Calculated properties

With DFT (r2SCAN), we obtain for YScPd$_4$Sn$_2$ (R$\bar{3}$m) an atomic volume of 18 Å^3/atom.
With DFT (r2SCAN), we obtain for Rb3Gd(BO3)2 (P-3m1) a bulk modulus K of 49 GPa.
With DFT (r2SCAN), we obtain for ordered Hf$_{0.5}$Zr$_{0.5}$Au$_3$ (C2/m) an atomic volume of 18 Å^3/atom.
With DFT (r2SCAN), we obtain for Na$_4$Np$_3$TaN$_8$ (R$\bar{3}$m) an average Na Bader charge of 0.85 e, an average Np Bader charge of 2.20 e, an average Ta Bader charge of 2.55 e and an average N Bader charge of -1.57 e.
With r2SCAN+rVV10, we obtain for NH$_4$BAsO$_4$F (Cc) an average electron effective mass of 0.65 m_0.
Calculations on La$_4$Pt$_7$ (C222) with DFT (r2SCAN) yield a DOS at the Fermi level of 0.53 per eV per atom.
With hybrid DFT (HSE06), we obtain for C$_{16}$H$_{15}$F$_3$N$_2$S (P$\bar{1}$) a computed band gap E$_g$ of 4.2 eV.
Calculations on TaNi$_{14}$Cu (P4/mmm) with DFT (r2SCAN) yield an atomic volume of 11 Å^3/atom.
With DFT (r2SCAN), we obtain for La$_2$Zn$_5$Sn (Cmcm) a bandgap calculated with spin–orbit coupling (SOC) of 0.00 eV.
Calculations on CrRhPt$_2$ (I$\bar{4}$m2) with DFT (r2SCAN) yield a closest Cr–Pt contact distance of 2.72 Å and a closest Rh–Pt contact distance of 2.72 Å.
Calculations on Cs$_2$TcBr$_5$F (I4mm) with r2SCAN+rVV10 yield an average Cs Bader charge of 0.86 e, an average Tc Bader charge of 1.62 e, an average Br Bader charge of -0.53 e and an average F Bader charge of -0.67 e.
Calculations on ZrNbGe (I4/mmm) with DFT (r2SCAN) yield a per-atom electron population of the occupied Zr(4d) states of 3.1, a barycentre of the filled part of the Zr 4d band referenced to the Fermi energy of -1.85 eV, a per-atom electron population of the occupied Nb(4d) states of 4.3, a barycentre of the filled part of the Nb 4d band referenced to the Fermi energy of -2.08 eV, a per-atom electron population of the occupied Ge(4s) states of 1.3 and a barycentre of the filled part of the Ge 4s band referenced to the Fermi energy of -9.05 eV.
Calculations on Ba$_2$LaFeO$_5$ (P2$_1$/c) with r2SCAN+U yield an elastic constant C$_{44}$ of 30.4 GPa, an elastic constant C$_{55}$ of 36.8 GPa, an elastic constant C$_{66}$ of 28.5 GPa, an elastic constant C$_{15}$ of 5.1 GPa, an elastic constant C$_{25}$ of -0.6 GPa and an elastic constant C$_{35}$ of 0.2 GPa.
Calculations on Sr$_2$EuSe$_3$ (P$\bar{3}$m1) with r2SCAN+rVV10 yield a computed band gap E$_g$ of 0.0 eV.
With r2SCAN+U+rVV10, we obtain for ordered Cs$_{0.5}$K$_{0.5}$MnBr$_3$ (C2/c) a computed band gap E$_g$ of 4.3 eV.
With DFT (r2SCAN), we obtain for SrScIn$_2$ (Pmma) a magnitude of the Sc quadrupole coupling constant of 13.9 MHz, a highest nuclear quadrupole resonance frequency of scandium of 2.97 MHz, an EFG tensor eigenvalue V$_{zz}$ for In of -4.40 ×10²¹ V/m², a quadrupole asymmetry parameter for indium of 0.20, a magnitude of the In quadrupole coupling constant of 82.2 MHz and a highest nuclear quadrupole resonance frequency of indium of 13.6 MHz.